Simulation summary

compound; symmetry; functional; remark; bulk modulus B [GPa]
TiVO₄; Pmc2₁, orthorhombic; SevenNet-0 (machine-learned potential); -; 66
Y8C4Bi; C2/m; PET-OMat-S (machine-learned potential); -; 73
Ba₄Ni₄SiGe₇; Cm, monoclinic; r²SCAN; -; 69
ScHI2; R3m; r2SCAN+D3(BJ); -; 29
Li₂SrAg₂P₂; R3̄m, rhombohedral; PBEsol; -; 62
Hf₂IrAl₃; P6₃/mmc, hexagonal; PET-OMat-S (machine-learned potential); -; 147
Y₃Ni₂CuAl₃; P6̄2m, hexagonal; MACE-MPA-0 (machine-learned potential); -; 83
Sr₄SnP; P4/mmm, tetragonal; SevenNet-0 (machine-learned potential); -; 30
NbMoO4; I-4m2; PET-OMAD-S (machine-learned potential); -; 201
In₃Al₃As₂Sb₄; Cm, monoclinic; PBEsol; -; 51
YNi₂In; P6₃/mmc, hexagonal; PBEsol; -; 107
SrBiO₃; R3, rhombohedral; PBEsol; -; 93
La₂ScZn; P4mm, tetragonal; PBEsol; -; 39
SrZnIn₂Sn; I4mm, tetragonal; PET-OMat-S (machine-learned potential); -; 38
La₃BiS₂; P3̄m1, trigonal; PBEsol; -; 74
Ca₄PdN₂; Cmcm, orthorhombic; PET-OMAD-S (machine-learned potential); -; 64
Fe₃Pt₂Pd; P2/m, monoclinic; PET-OMat-S (machine-learned potential); -; 192
ScZr₅Rh₆; Cmmm, orthorhombic; PBEsol; -; 174
Mg₄Zn₄SeTe₇; Pmm2, orthorhombic; B3LYP; -; 39
HgMgZn₂Te₄; Pm, monoclinic; r²SCAN; -; 44
Li3Hg2In3Se3S5; P1; SevenNet-0 (machine-learned potential); -; 34
Ca₄Au₆In₂AlGa₇; I4̄2m, tetragonal; PET-OMat-S (machine-learned potential); -; 65
Ga3Al2BAs6; C2; PET-MAD-S 1.6 (machine-learned potential); -; 74
Hf₂Mn₃Ge; P6₃/mmc, hexagonal; SevenNet-0 (machine-learned potential); doubtful: the cell is unstable against strain in DFT; 143
ScAgTe₂O₈; Cmmm, orthorhombic; PBEsol; -; 145
La₄Zn₄Si₃Ge; C2, monoclinic; PBEsol; -; 82
SrMg₄Ga₂; Cmmm, orthorhombic; PBEsol; -; 41
Mg₄Zr₄Pd₇Pt; Cm, monoclinic; SevenNet-l3i5 (machine-learned potential); -; 113
Co₆BSnPb; F4̄3m, cubic; r²SCAN; -; 132
HRhS₂; Pmn2₁, orthorhombic; rVV10; -; 45
Hf2Zr2Pt3Au; I4mm; PET-OMat-S (machine-learned potential); -; 121
LaIrRhO6; P312; MACE-MPA-0 (machine-learned potential); not the ground state; 131